diamond cubic Si [Fd-3m], Au on Si's site next to interstitial vanadium (V, which isn't a vacancy), charge -1, spin 3/2, about C3v symmetry, nucleus: Si with 4 Si at 2.36 to 2.43 Å and 1 V at 2.72 Å, 2.72 Å from the atom with the most spin, mean of 3 alike
functional: PBEsol on HSE06 geometries
remark: sensitive to the k-mesh; the isotropic part lacks core polarization
isotropic ²⁹Si hyperfine parameter A_iso: 2.64 MHz
²⁹Si dipolar hyperfine coupling T (A∥ = a_iso + 2T): -2.56 MHz

initially bare hexagonal La2O3(0001), after replacing 1.7 O per nm² by 2 F each, removal of one surface atom as LaF3(g), 1.20 nm² cell
functional: r²SCAN+rVV10
remark: not checked against measurements; an upper bound
removal energy at the easiest site found, with any ligands taken from the surface: 6.59 eV

non-crystalline Al2SiO5, reaction Al-O + H2 → Al-H + H-O of one molecule with one Al-O bond, one representative bond of length 1.87 Å between the attacked Al (bound to 5 O) and the departing O (bound to 4 Al, at 84°, 123° and 138° to the bond)
functional: PBE0-D3(BJ) on r²SCAN+rVV10 geometries
remark: a learned potential made the glass
calculated Eg (Γ point, unreacted cell without the molecule): 6.47 eV
calculated Eg(Γ) of the cell in the reactant complex: 6.56 eV
calculated HOMO–LUMO gap of the transition-state cell at Γ: 5.69 eV
calculated Γ-point band gap of the product supercell: 6.62 eV

clean InAs(001)-β2(2×4), reaction H2S(g) → SH* + H* (dissociative adsorption) at the two atoms of one dimer (bare As and bare As), the dimer is a top one, 2.96 nm² cell
functional: transition-state theory on r²SCAN+rVV10
remark: this method missed its lab check on barriers; the saddle may be that of another motion
log10 of the gas-surface reaction rate in s⁻¹ per free site at a reactant gas pressure of 1 Torr and 400 °C: -2.4
log10 of the gas-surface reaction rate in s⁻¹ per free site at a reactant gas pressure of 1 Torr and 550 °C: -1.5
log10 of the gas-surface reaction rate in s⁻¹ per free site at a reactant gas pressure of 1 Torr and 700 °C: -0.9
log10 k (s⁻¹) for barrier crossing starting from an intermediate, 400 °C: 1.6
log10 k (s⁻¹) for barrier crossing starting from an intermediate, 550 °C: 3.5
log10 k (s⁻¹) for barrier crossing starting from an intermediate, 700 °C: 4.8

a-SiO2 with 4.1 surface OH sites per nm², band of the antisymmetric Hf-O stretch of O bonded to C and Hf (mixed with the O-C stretch of CH3 bonded to O; one mode per cell) at the reacting site before the step O-H* + O-Hf(OMe)3* → (O)2Hf(OMe)2* + MeOH (earlier: Hf(OMe)4 monomer binds at O-H and loses OMe as MeOH), cell area 1.5 nm²
functional: PBEsol
remark: one small patch, and a learned potential made the glass
⟨d⟩ of the stretching bonds: 1.911 angstrom

TiN [Fm-3m, cubic], (111)[1-10] shear loading, all other σij = 0
functional: r2SCAN
elastic strain energy per atom at a shear strain of 1.4%: 1.3 meV atom⁻¹
elastic strain energy per atom at a shear strain of 3.5%: 8.0 meV atom⁻¹
elastic strain energy per atom at a shear strain of 7%: 31.1 meV atom⁻¹
elastic strain energy per atom at a shear strain of 10.5%: 68.1 meV atom⁻¹
elastic strain energy per atom at a shear strain of 14%: 117.6 meV atom⁻¹
elastic strain energy per atom at a shear strain of 17.5%: 177.1 meV atom⁻¹

monoclinic ZrO2 [P21/c, monoclinic], nitrogen interstitial defect, N↑ − N↓ equivalent to 1 μB at q = +2 and 0 μB at q = +1
functional: HSE06
remark: the host also self-traps holes; from an extrapolated curve; such barriers missed their lab check, and real ones can be far lower
classical barrier to hole trapping by the defect in charge state +1, from configuration-coordinate curves: 0.03 eV

anatase TiO2, copper replacing titanium, N↑ − N↓ equivalent to 5 μB at q = +2 and 4 μB at q = +1
functional: HSE06
remark: the same atoms are lower as another defect; from an extrapolated curve; such values missed their lab check
ΔE_rel at q = +2, initial geometry q = +1: 1.04 eV
Huang–Rhys factor S for relaxation in charge state +2 from the geometry of charge state +1: 26